According to DFT-PBE, orthorhombic RbPt₂Ge₂ (Fmmm, #69) has a V/N of 25.6 Å3/atom.

According to r2SCAN+rVV10, BaLu2Te4 (Pnma) has a magnetic moment of 0.00 μB per atom.

At the DFT (r2SCAN) level, CeRuGe (P4/nmm) shows a largest atom-resolved magnetic moment of 0.94 Bohr magnetons, a net magnetization of 0.22 T, a magnitude of the spin polarisation of the Fermi-level density of states of 22 % and an energy advantage of parallel spin alignment over the best alternative arrangement of 2 meV per magnetic atom.

At the r2SCAN+rVV10 level, a (101)-oriented surface of tetragonal Mo₅SiB₂ (I4/mcm, #140) shows a surface energy γ of 3.46 J/m².

According to DFT-PBE, cubic Sr₃Ir₄Sn₄ (I4̄3m, #217) has a magnetic moment of 0.00 μB per atom.

According to r2SCAN ΔSCF with a full core hole, the silicon dimer functionalized with H₂N– (left) and –CH₃ (right) at a strain of +1.5% has a shift in 2p binding energy of the Si atom on the left of 0.55 eV and a Si 2p core-level shift of the right atom of 0.23 eV.

At the PET-OMat level, YZrTi2Si2 (P4/nmm) (temperature: 1600) shows a linear thermal expansivity α averaged over 300–1600 K in MD with a foundation potential of 10.5 ppm/K and an α_max − α_min among the a, b and c axes (300 K to 1600 K, uMLIP-MD) of 2.0 ppm/K.

At the DFT (r2SCAN) level, monoclinic PON (Cc, #9) shows a self-trapping energy for holes of 0.54 eV and a STH level depth of 1.70 eV.

According to r2SCAN+rVV10, monoclinic TlYO₂Br₂ (P2₁/m, #11) has a V/N of 23.4 Å3/atom.

According to DFT (r2SCAN), the (001) surface of LaNi2As2 (I4/mmm) (no spin) has a WF of 2.15 eV.

At the the study of a defect (r2SCAN, against HSE06's band edges) level, Hᵢ in orthorhombic BaMg₂Sb₂ (Pnma, #62) shows an energy of formation of the defect with the Fermi energy at the gap centre, in the growth limit that favours it of 1.31 eV.

At the r2SCAN+rVV10 level, rhombohedral ZrBr (R3̄m, #166) shows a crystal density of 5.65 g/cc, an energy relative to competing phases of -55 meV/atom and a total density of states (TDOS) at E_F of 0.16 per eV per atom.

According to VASP (PBEsol), the Σ5(310) grain boundary in iridium with segregated bismuth has a grain-boundary energy γ_GB of -0.069 J/m², a GB segregation energy of -2.79 eV per solute, an E_seg (weakest-bound solute) of -2.79 eV and an excess volume per GB area ΔV/A of 1.28 Å.

At the learned potential, on a structure that it relaxed and DFT didn't level, a (110)-oriented surface of orthorhombic NiPdBi₂ (Pmma, #51) shows a H adsorption energy from a machine-learned potential (structure relaxed with the same potential) of -0.09 eV, an O adsorption energy from a machine-learned potential (structure relaxed with the same potential) of 1.24 eV and an adsorption energy of H relative to that of O from a machine-learned potential (structures relaxed with the same potential) of -1.33 eV.

At the DFT (r2SCAN) level, GaSbO4 (P2/c) shows a V/N of 10.6 Å3/atom.

At the DFT (r2SCAN) level, rhombohedral Zr₅Al₂C₃ (R3̄m, #166) shows a magnetic moment of 0.00 μB per atom.